Computed values

Ti2ZnN(10-10) slab [P6_3/mmc, no. 194], 10.3 Å film
functional: DFT-HSE06
calculated energy band gap: 0.00 eV

PdAu2Al6 [Immm], (100) surface, 4.2 Å film
functional: SG4
calculated energy band gap: 0.00 eV

NiPd2Fe [P4/mmm, no. 123]
functional: DFT-HSE06
calculated energy band gap: 0.00 eV

MoPAs(110) slab [C2/m, no. 12], 5.9 Å film
functional: DFT-PBEsol
calculated energy band gap: 0.00 eV